DFT results

(111)-oriented fluorite-type CoSi2 surface (Fm-3m), 9.3 Å slab | DFT-PBE | work function 5.17 eV; vs experiment: CoSi2 (Fm-3m): work function = 4.55 eV (polycrystal)
Hf6NbVN8 (P2/m) | DFT-PBE | theoretical band gap 0.00 eV
(100)-oriented Hf2GaSi surface (Pmn2_1), 3.7 Å slab | DFT-PBE | work function 4.02 eV
CdNiSe2 (R3m) | DFT-PBE | formation energy -0.26 eV per atom
Janus PtSSe (P3m1), sheet, 5 layers | PBE+D3(BJ) | theoretical band gap 0.00 eV
BiSbTe3, neutral missing tellurium atom (v_Te) (next to 3 Bi and 3 Sb) in a sheet, 35-atom supercell | DFT-PBE | height between the outermost atoms 7.663 Å | mean outward shift of the defect site's first shell of neighbours -0.056 Å | largest shift of a host atom 0.377 Å
HgCdSeTe (R3m) | PBE+D3(BJ) | theoretical gap between filled and empty levels 0.000 eV
HfWTi2O8 (Pmm2), indium dopant on a titanium site (In_Ti) (site 1 of 2), 1 out of 4 | DFT-PBEsol | lattice constant a 3.938 Å | lattice constant b 6.346 Å | lattice constant c 8.680 Å | mean distance from the doped site to its 5 nearest neighbours 2.117 Å | change in volume per atom 4.638 %
(010)-oriented SrHfRu4Si4 surface (C2/m), 4.1 Å slab | optB88-vdW (remark: doubtful: it includes the strain energy of another functional's geometry) | surface energy 2.01 J/m²
SrCu2Sb2 (Cmme), silicon dopant on an antimony site (Si_Sb) (5-fold site), 1 out of 12 | SevenNet-l3i5 (machine-learned potential) | substitution energy 0.17 eV
YScInN3 (I4mm) | DFT-PBE (remark: doubtful) | mean electronic relative permittivity 10.60
BaSr3Sn4O12 (Im-3m) | SevenNet-l3i5 (machine-learned potential) | volume 14.1 Å³ per atom
Ti2CN (R-3m) | DFT (LDA) (remark: doubtful: it includes the strain energy of another functional's geometry) | formation energy -1.74 eV per atom
(110)-oriented WNi surface (P4/mmm), 3.7 Å slab | DFT-PBEsol | surface energy 2.93 J/m²
(11-20)-oriented KHgSb surface (P6_3/mmc), 4.8 Å slab | DFT-PBEsol | ionization energy 3.54 eV
WSiGe (Pmmn), zirconium dopant on a tungsten site (Zr_W) (next to 6 Ge and 4 Si), 1 out of 8 | DFT-r2SCAN | density of states within about 0.4 eV of the Fermi level 0.214 states/eV per atom
Li2MnCl4 (Fmmm), neutral antisite lithium on the manganese sublattice (Li_Mn), 28-atom host supercell, chemical potentials taken from the elemental phases | DFT (LDA) (remark: doubtful: it includes the strain energy of another functional's geometry) | formation energy -1.85 eV
Co2Pd (P-3m1) | DFT-PBE | magnetic moment 1.26 μB per atom
Ga2Al2SiO8 (C2/m), neutral lithium interstitial defect (Li_i), 39-atom host supercell, chemical potentials taken from the elemental phases | optB88-vdW (remark: doubtful: it includes the strain energy of another functional's geometry) | formation energy 0.32 eV
Ba2NaOsO6 (Fm-3m), neutral O vacancy, 30-atom cell | DFT-r2SCAN (remark: doubtful) | density of states within about 0.4 eV of the Fermi level 0.291 states/eV per atom | spin polarisation near the Fermi level 91.68 %
SiGe3As4O2 (P1) | mBJ | hole mass (harmonic mean over directions) 0.546 m_e
Ga2SeS (P-3m1), 2D sheet, 4L | PBE+D3(BJ) | ionization energy 5.58 eV
BaTi2As2O (P4/mmm), hafnium dopant on a titanium site (Hf_Ti), 1 out of 8 | DFT-PBEsol | substitution energy -0.04 eV
(100)-oriented CoPtNi surface (P4/nmm), 5.3 Å slab | DFT-PBE | theoretical band gap 0.00 eV
SnBiSbTe4 (R3m) | PW91 | theoretical band gap 0.23 eV
Ti2Ru2IrRhAl2 (I4mm) | DFT-r2SCAN | density of states within about 0.4 eV of the Fermi level 0.247 states/eV per atom
TaW2MoSe8 (Pmm2), chlorine dopant on a selenium site (Cl_Se) (next to 1 Mo and 2 W), 1 out of 16 | PBE+D3(BJ) | lattice constant a 3.306 Å | lattice constant b 12.50 Å | lattice constant c 5.732 Å | mean distance from the doped site to its 3 nearest neighbours 2.477 Å | change in volume per atom -1.908 %
LiInO2 (P4/nmm), neutral lithium self-interstitial (Li_i), biaxially strained by +1.5% in the (001) plane (ordered-cell indices), supercell of 32 atoms | PBE+D3(BJ) | largest shift of a host atom 0.160 Å
Y2In2Ga3AlN8 (Pm) | DFT (LDA) | energy of mixing from In4Ga3AlN8 and Y4Ga3AlN8 in the Pm structure 16.48 meV/atom
LiIO3 (P3), silicon dopant on an iodine site (Si_I), 1 out of 6 | DFT-r2SCAN | lattice constant a 5.368 Å | lattice constant c 5.121 Å | mean distance from the doped site to its 3 nearest neighbours 1.571 Å | change in volume per atom -2.904 %
Hf4Al2CN (P-3m1), neutral missing nitrogen atom (v_N), 32-atom host supercell, chemical potentials taken from the elemental phases | rev-vdW-DF2 (remark: doubtful: it includes the strain energy of another functional's geometry) | formation energy 5.05 eV
(001)-oriented C49 HfSi2 surface, 5.5 Å slab | PW91 | density of states within about 0.2 eV of the Fermi level 0.469 states/eV per atom